First-principles data

compound	case	method	remark	result
OH-terminated amorphous HfO2 (6.7 OH nm⁻²)	reaction O-H* + Ru(EtCp)2 → O-Ru(EtCp)* + EtCpH (Ru(EtCp)2 = bis(ethylcyclopentadienyl)ruthenium) at a full inhibitor layer of butylphosphonic acid (bound by BuPO3H2 + OH* → PC4H10O3* + H2O; 3.3 per nm²), less one molecule per cell,, lateral cell area 1.19 nm², under 10 Pa of gas	transition-state theory on rev-vdW-DF2//r²SCAN+rVV10	not checked against measurements; an unconfirmed saddle; one patch of a glass that a learned potential made; with estimated vibrations	log₁₀ of the net reaction rate per surface site (s⁻¹) at 150 °C, side reactions ignored -12.3; log₁₀ of the net reaction rate per surface site (s⁻¹) at 250 °C, side reactions ignored -10.2; log₁₀ of the net reaction rate per surface site (s⁻¹) at 350 °C, side reactions ignored -8.9
OH-terminated amorphous Al2O3 (7.2 OH nm⁻²)	reaction Mo(CO)6 → Mo(CO)5* + CO at a full inhibitor layer of 1,2,4-triazole (bound by triazole + OH* → C2H2N3* + H2O; 2.7 per nm²), lateral cell area 1.11 nm², under 10 Pa of gas	transition-state theory on rev-vdW-DF2//r²SCAN+rVV10	not checked against measurements; one patch of a glass that a learned potential made; the slab has a lower form; with estimated vibrations	log₁₀ of the net reaction rate per surface site (s⁻¹) at 150 °C, side reactions ignored -12.0; log₁₀ of the net reaction rate per surface site (s⁻¹) at 250 °C, side reactions ignored -9.8; log₁₀ of the net reaction rate per surface site (s⁻¹) at 350 °C, side reactions ignored -8.3
OH-terminated amorphous SiO2 (4.1 OH nm⁻²)	reaction O-[C3H9Si]* + Ru(EtCp)2 → O-Ru(EtCp)* + [C3H9Si]EtCp (Ru(EtCp)2 = bis(ethylcyclopentadienyl)ruthenium) at a full inhibitor layer of (dimethylamino)trimethylsilane (bound by SiMe3(NMe2) + H* → SiC3H9* + C2H7N; 2.8 per nm²), lateral cell area 1.45 nm², under 10 Pa of gas	transition-state theory on ωB97M-V//r²SCAN+rVV10	not checked against measurements; from a constrained structure, not a true saddle; one patch of a glass that a learned potential made; the final products' energy is unknown; the slab has a lower form; with estimated vibrations	log₁₀ of the net reaction rate per surface site (s⁻¹) at 150 °C, side reactions ignored -55.0; log₁₀ of the net reaction rate per surface site (s⁻¹) at 250 °C, side reactions ignored -45.1; log₁₀ of the net reaction rate per surface site (s⁻¹) at 350 °C, side reactions ignored -38.4
clean platinum (111) surface	reaction Hf(NMe2)4 → C8H23HfN4* + H* (by C-H scission; Hf(NMe2)4 = tetrakis(dimethylamido)hafnium) at a full inhibitor layer of acetylacetone (enol) (bound by Hacac → C5H7O2* + ½ H2; 2.4 per nm²), less one molecule per cell,, lateral cell area 1.67 nm², under 10 Pa of gas	transition-state theory on optB88-vdW//r²SCAN+rVV10	not checked against measurements; assumes that the H is carried off; with estimated vibrations	log₁₀ of the net reaction rate per surface site (s⁻¹) at 150 °C, side reactions ignored 4.1; log₁₀ of the net reaction rate per surface site (s⁻¹) at 250 °C, side reactions ignored 3.2; log₁₀ of the net reaction rate per surface site (s⁻¹) at 350 °C, side reactions ignored 1.8
bare TiN(100)	reaction [C2H3O2]* + Mo(NMe2)4 → NMe2* + [C2H3O2]Mo(NMe2)3* (Mo(NMe2)4 = tetrakis(dimethylamido)molybdenum) at a full inhibitor layer of acetic acid (bound by AcOH → C2H3O2* + ½ H2; 5.6 per nm²), 1.78 nm² cell, gas at 10 Pa	transition-state theory on rev-vdW-DF2//r²SCAN+rVV10	not checked against measurements; from a constrained structure, not a true saddle; its electronic state is in doubt; the final products' energy is unknown; with estimated vibrations	log₁₀ of the net reaction rate per surface site (s⁻¹) at 150 °C, side reactions ignored -47.7; log₁₀ of the net reaction rate per surface site (s⁻¹) at 250 °C, side reactions ignored -39.9; log₁₀ of the net reaction rate per surface site (s⁻¹) at 350 °C, side reactions ignored -34.5
bare Si0.5Ge0.5(100), with buckled dimers (p(2×2))	reaction SiHCl3 → SiHCl2* + Cl*, 1.22 nm² cell, gas at 10 Pa	transition-state theory on rev-vdW-DF2//r²SCAN+rVV10	this method missed its lab check on sticking probabilities; a lower path may exist; one random arrangement of the alloy	log₁₀ of the net reaction rate per surface site (s⁻¹) at 150 °C, side reactions ignored -0.4; log₁₀ of the net reaction rate per surface site (s⁻¹) at 250 °C, side reactions ignored -0.3; log₁₀ of the net reaction rate per surface site (s⁻¹) at 350 °C, side reactions ignored -0.3; log₁₀ of the net reaction rate per surface site (s⁻¹) at 450 °C, side reactions ignored -0.5
clean ruthenium (0001) surface	reaction TaCl5 → TaCl4* + Cl* at a full inhibitor layer of aniline (bound by aniline → C6H6N* + ½ H2; 1.9 per nm²), lateral cell area 1.57 nm², under 10 Pa of gas	transition-state theory on r²SCAN+rVV10	not checked against measurements; a higher saddle may lie on the way; the inhibitors move aside, over an unknown barrier; the product can fall back, so it assumes a further step that takes 1 s; with estimated vibrations	log₁₀ of the net reaction rate per surface site (s⁻¹) at 250 °C, side reactions ignored 2.1; log₁₀ of the net reaction rate per surface site (s⁻¹) at 400 °C, side reactions ignored 1.8; log₁₀ of the net reaction rate per surface site (s⁻¹) at 550 °C, side reactions ignored 1.5
amorphous Si3N4 surface with 4.3 NH2 nm⁻² and 4.3 NH nm⁻²	reaction Mo(CO)6 → Mo(CO)5* + CO at a full inhibitor layer of benzotriazole (bound by benzotriazole + NH2* → C6H4N3* + NH3; 3.4 per nm²), less one molecule per cell,, lateral cell area 1.16 nm², under 10 Pa of gas	transition-state theory on r²SCAN+rVV10	not checked against measurements; its edge-sharing tetrahedra may be unusually reactive; one patch of a glass that a learned potential made; the slab has a lower form; with estimated vibrations	log₁₀ of the net reaction rate per surface site (s⁻¹) at 150 °C, side reactions ignored -12.5; log₁₀ of the net reaction rate per surface site (s⁻¹) at 250 °C, side reactions ignored -10.3; log₁₀ of the net reaction rate per surface site (s⁻¹) at 350 °C, side reactions ignored -8.8
clean molybdenum (110) surface	reaction [S]* + Mo(CO)6 → [S]Mo(CO)5* + CO at a full inhibitor layer of hexanethiol (bound by HexSH → C6H13* + S* + ½ H2; 2.6 per nm²), lateral cell area 1.54 nm², under 10 Pa of gas	transition-state theory on r²SCAN+rVV10	not checked against measurements; an unconfirmed saddle; the separated products may be too high; with estimated vibrations	log₁₀ of the net reaction rate per surface site (s⁻¹) at 150 °C, side reactions ignored -7.0; log₁₀ of the net reaction rate per surface site (s⁻¹) at 250 °C, side reactions ignored -6.1; log₁₀ of the net reaction rate per surface site (s⁻¹) at 350 °C, side reactions ignored -5.4
amorphous WO3 with 4.1 OH per nm² (a model of tungsten's native oxide)	reaction O-H* + MoO2Br2 → O-MoO2Br* + HBr, 1.46 nm² cell, gas at 10 Pa	transition-state theory on ωB97M-V//r²SCAN+rVV10	r2SCAN+rVV10 missed its lab check on sticking probabilities; one patch of a glass that a learned potential made	log₁₀ of the net reaction rate per surface site (s⁻¹) at 150 °C, side reactions ignored -1.2; log₁₀ of the net reaction rate per surface site (s⁻¹) at 250 °C, side reactions ignored -1.2; log₁₀ of the net reaction rate per surface site (s⁻¹) at 350 °C, side reactions ignored -1.2; log₁₀ of the net reaction rate per surface site (s⁻¹) at 450 °C, side reactions ignored -1.2
Cu2O(100) with 5.6 bridging OH/nm² (model of native copper oxide)	reaction O-H* + Ru(PhEt)(Et-chd) → O-Ru(PhEt)(Et-chd·H)* (Ru(PhEt)(Et-chd) = (1-ethyl-1,4-cyclohexadiene)(ethylbenzene)ruthenium), lateral cell area 1.43 nm², under 10 Pa of gas	transition-state theory on optB88-vdW//r²SCAN+rVV10	r2SCAN+rVV10 missed its lab check on sticking probabilities; a lower path may exist; crowded by its periodic images; the product can fall back, so it assumes a further step that takes 1 s	log₁₀ of the net reaction rate per surface site (s⁻¹) at 150 °C, side reactions ignored -10.9; log₁₀ of the net reaction rate per surface site (s⁻¹) at 250 °C, side reactions ignored -11.9; log₁₀ of the net reaction rate per surface site (s⁻¹) at 350 °C, side reactions ignored -12.5; log₁₀ of the net reaction rate per surface site (s⁻¹) at 450 °C, side reactions ignored -13.0
hydroxylated m-ZrO2(-111) with 4.5 bridging OH/nm²	reaction O-H* + MoCl5 → O-MoCl4* + HCl at a full inhibitor layer of butanethiol (bound by BuSH + OH* → C4H9S* + H2O; 3.0 per nm²), lateral cell area 1.33 nm², under 10 Pa of gas	transition-state theory on optB88-vdW//r²SCAN+rVV10	not checked against measurements; from a constrained structure, not a true saddle; with estimated vibrations	log₁₀ of the net reaction rate per surface site (s⁻¹) at 250 °C, side reactions ignored -4.3; log₁₀ of the net reaction rate per surface site (s⁻¹) at 400 °C, side reactions ignored -0.3; log₁₀ of the net reaction rate per surface site (s⁻¹) at 550 °C, side reactions ignored 2.0
clean tungsten (110) surface	reaction Mo(C6H6)2 → C12H11Mo* + H* (by C-H scission) at a full inhibitor layer of aniline (bound by aniline → C6H6N* + ½ H2; 2.0 per nm²), less one molecule per cell,, lateral cell area 1.48 nm², under 10 Pa of gas	transition-state theory on r²SCAN+rVV10	not checked against measurements; a structure isn't fully relaxed; an unconfirmed saddle; with estimated vibrations	log₁₀ of the net reaction rate per surface site (s⁻¹) at 150 °C, side reactions ignored 4.2; log₁₀ of the net reaction rate per surface site (s⁻¹) at 250 °C, side reactions ignored 4.2; log₁₀ of the net reaction rate per surface site (s⁻¹) at 350 °C, side reactions ignored 4.1
Si(100)-(2×1), with one H on each dimer atom	reaction Si-H* + Ru(C6H6)(chd) → Si-Ru(C6H6)(chd·H)* (Ru(C6H6)(chd) = (benzene)(1,3-cyclohexadiene)ruthenium), 1.18 nm² cell, gas at 10 Pa	transition-state theory on optB88-vdW//r²SCAN+rVV10	r2SCAN+rVV10 missed its lab check on sticking probabilities; a lower path may exist; the product can fall back, so it assumes a further step that takes 1 s; with estimated vibrations	log₁₀ of the net reaction rate per surface site (s⁻¹) at 150 °C, side reactions ignored -10.2; log₁₀ of the net reaction rate per surface site (s⁻¹) at 250 °C, side reactions ignored -9.7; log₁₀ of the net reaction rate per surface site (s⁻¹) at 350 °C, side reactions ignored -10.5; log₁₀ of the net reaction rate per surface site (s⁻¹) at 450 °C, side reactions ignored -11.1
fully OH-covered 4H-SiC(0001) with one OH on each top Si site	reaction Mo(CO)6 → Mo(CO)5* + CO, lateral cell area 0.98 nm², under 10 Pa of gas	transition-state theory on HSE06-D3(BJ)//r²SCAN+rVV10	r2SCAN+rVV10 missed its lab check on sticking probabilities; on the hexagonally stacked one of this polytype's two terraces	log₁₀ of the net reaction rate per surface site (s⁻¹) at 150 °C, side reactions ignored -12.2; log₁₀ of the net reaction rate per surface site (s⁻¹) at 250 °C, side reactions ignored -9.7; log₁₀ of the net reaction rate per surface site (s⁻¹) at 350 °C, side reactions ignored -8.1; log₁₀ of the net reaction rate per surface site (s⁻¹) at 450 °C, side reactions ignored -6.9
bare Cu(111)	reaction C5H9O2* + H2 → tBuCOOH + H* at a full inhibitor layer of pivalic acid (bound by tBuCOOH → C5H9O2* + ½ H2; 3.4 per nm²), 1.48 nm² cell, gas at 10 Pa	transition-state theory on r²SCAN+rVV10	this method missed its lab check on layers' densities and losses	log₁₀ of the net reaction rate per surface site (s⁻¹) at 150 °C, side reactions ignored -3.1; log₁₀ of the net reaction rate per surface site (s⁻¹) at 250 °C, side reactions ignored -2.1; log₁₀ of the net reaction rate per surface site (s⁻¹) at 350 °C, side reactions ignored -1.3; log₁₀ of the net reaction rate per surface site (s⁻¹) at 450 °C, side reactions ignored -0.8